Calculated properties

| compound | symmetry | theory | net magnetic moment [μB per atom] |
|---|---|---|---|
| ruthenium tantalum germanide Ru2TaGe | I4/mmm | r2SCAN | 0.23 |
| intermetallic Cr3FeRh12 | P4/mmm | r2SCAN | 0.10 |
| V12MnGe3 | Pmmm | r2SCAN | 0.06 |
| intermetallic LaY2Ag | P4/mmm | r2SCAN | 0.00 |
| scandium manganese boride ScMn4B4 | P4_2/n | r2SCAN | 0.56 |
| C22H12Br4FeO2S16 | P1 | r²SCAN+rVV10 | 0.09 |
| Nb2MoTe2Se4 | R3m | r²SCAN+rVV10 | 0.19 |
| barium iron arsenide Ba2FeAs2 | Ibam | r²SCAN+rVV10 | 0.00 |
| cobalt americium oxide Co4AmO8 | C2/m | r²SCAN+U | 0.38 |
| intermetallic Sc2CoCu | P4/mmm | r2SCAN | 0.00 |
| intermetallic YMg14Zr | Pm | r2SCAN | 0.00 |
| lithium silver technetium bromide LiAgTcBr6 | P-31c | r²SCAN+rVV10 | 0.00 |
| intermetallic CeGa6 | P4/nbm | r2SCAN | 0.00 |
| vanadium manganese aluminum boride VMnAlB2 | Amm2 | r2SCAN | 0.00 |
| intermetallic ZrFe4Ir | F-43m | r2SCAN | 1.77 |
| radium manganese chloride Ra2MnCl6 | P2_1/c | r²SCAN+U+rVV10 | 0.00 |
| thallium copper uranium sulfide Tl2Cu2US4 | C2/m | r2SCAN | 0.22 |
| intermetallic CrRu6Ga5 | Cmmm | r2SCAN | 0.09 |
| rubidium thallium fluoride Rb3TlF7 | Cm | r2SCAN | 0.09 |
| MnFe2PtN | P4/mmm | r2SCAN | 1.94 |
| Li2NiCr(PO4)2 | P21/m | r²SCAN+U | 0.00 |
| intermetallic Cr5Ir | P4/mmm | r2SCAN | 0.50 |
| intermetallic Ni4IrCu4 | I4/mmm | r2SCAN | 0.27 |
| yttrium scandium antimonide YScSb | P4/nmm | r2SCAN | 0.12 |
| neptunium selenide Np3Se4 | I-43d | r2SCAN | 1.86 |
| copper aluminum chromium sulfide CuAlCr4S8 | F-43m | r2SCAN | 0.00 |
| Ca2ZnOsO6 | P21/c | r2SCAN | 0.20 |
| NiRhNbO6 | P42nm | r²SCAN+U | 0.00 |
| C14H32Gd2O28 | P-1 | r²SCAN+rVV10 | 0.09 |
| radium neptunium oxide Ra6NpO8 | Fm-3m | r2SCAN | 0.19 |
| Rb(O2)2 | Cmce | r2SCAN | 0.60 |
| cesium vanadium bromide Cs3VBr7 | P4/mbm | r²SCAN+U+rVV10 | 0.09 |